Computed values

Calculations on the Al adatom on the Al/Li-terminated L1_2 Al3Li(110) surface (most stable of the surface-atom displacements tried in the original surface cell) with RPBE (remark: not checked against measurements; its lowest form is Al on Li's site plus Li adatom; this form of the face wouldn't be stable in equilibrium) yield a 300 °C effective formation energy referred to the bulk crystal at stoichiometry of 0.41 eV.
Calculations on a Ga atom (neighbours O at 1.80, 1.83, 1.87 and 1.92 Å; nearest metal Ga at 2.93 Å; 1.91 Å from the defect) at an O vacancy (charge +2; the missing O was bonded to 1 In and 2 Ga; nearest metals Ga at 1.7 Å, Ga at 1.9 Å, In at 2.2 Å, In at 3.2 Å and Ga at 3.5 Å) in amorphous InGaO_x (In/Ga = 1/2) with r2SCAN (remark: such values missed their lab check; a learned potential made the glass) yield a C_Q(⁷¹Ga) of -17.7 MHz and a quadrupolar asymmetry parameter η_Q of 0.81.
With B2GP-PLYP-D3(BJ)//ωB97X-D3(BJ), we obtain for the formation of the loosely bound complex B(OH2)⁻ and a free F atom by DEA to BF(OH2) in the gas phase (remark: not checked against measurements; the neutral has a lower form) a thermodynamic energy threshold E_thr at 0 K of 1.82 eV.
With rev-vdW-DF2, we obtain for subsurface interstitial O under the Al/Co-terminated CoAl(110) surface (1.5 O atoms/nm², most stable site 2.15 to 4.3 Å deep) a vertical offset of O above the highest atoms of the clean substrate of -2.27 Å, an O–Co nearest-neighbour distance of 1.83 Å, an O–Al nearest-neighbour distance of 1.89 Å and a Bader net atomic charge Q(O) of -1.58 e.
Calculations on a free-standing (001) film of 16 cation layers cut from rutile (P42/mnm) SnO2 (bare) with r2SCAN+rVV10 (remark: this method missed its lab check) yield a surface relaxation of the metal-layer spacing d_1,2 compared with the bulk crystal (first layer outermost, mean of both surfaces) of -20.4 %, a surface relaxation of the metal-layer spacing d_2,3 compared with the bulk crystal (first layer outermost, mean of both surfaces) of 12.8 %, a surface relaxation of the metal-layer spacing d_3,4 compared with the bulk crystal (first layer outermost, mean of both surfaces) of -6.7 %, a surface relaxation of the metal-layer spacing d_4,5 compared with the bulk crystal (first layer outermost, mean of both surfaces) of 4.1 %, a surface relaxation of the metal-layer spacing d_5,6 compared with the bulk crystal (first layer outermost, mean of both surfaces) of -2.3 % and a surface relaxation of the metal-layer spacing d_6,7 compared with the bulk crystal (first layer outermost, mean of both surfaces) of 1.6 %.
With HISS, we obtain for an S vacancy near the interface of amorphous SiO2 on monolayer MoS2 (1.5 Å into the monolayer MoS2 from interface 2, at a site bonded to 3 Mo, Fermi level at the VBM of monolayer MoS2, against orthorhombic S8) (remark: one site in one model; the defect moves or rebonds away from this site; not converged with the cell's size; not checked against measurements) a defect formation energy E_f for q = +1 of 2.98 eV.
With PBEsol, we obtain for N at the coincidence interface of Ir(111) with N-terminated WC-type TaN(0001) (1 solute per 1.02 nm², 16:13 surface unit cell match, twist angle 13.9°, TaN strain 2.7% and 2.7%) (remark: not checked against measurements; an idealized interface, with no sites tried inside the TaN) a min E_seg vs. interstitial solute in bulk Ir (E_seg < 0: segregation favored) of -1.57 eV.
With transition-state theory on ωB97M-V//r2SCAN+rVV10, we obtain for the reaction O-H* + Ru(tmm)(CO)3 → O-Ru(CO)3(tmm·H)* (Ru(tmm)(CO)3 = tricarbonyl(trimethylenemethane)ruthenium) on amorphous SiO2 with 4.1×10¹⁴ OH/cm² (cell footprint 1.45 nm², gas pressure set to 10 Pa) (remark: r2SCAN+rVV10 missed its lab check on sticking probabilities; one patch of a glass that a learned potential made; the product can fall back, so it assumes a further step that takes 1 s; the reference surface relaxed to a lower form; the slab has a lower form) a base-10 logarithm of the per-site net rate in s⁻¹ at 150 °C, assuming no competing reactions of -3.0, a base-10 logarithm of the per-site net rate in s⁻¹ at 250 °C, assuming no competing reactions of -3.7, a base-10 logarithm of the per-site net rate in s⁻¹ at 350 °C, assuming no competing reactions of -5.3 and a base-10 logarithm of the per-site net rate in s⁻¹ at 450 °C, assuming no competing reactions of -6.5.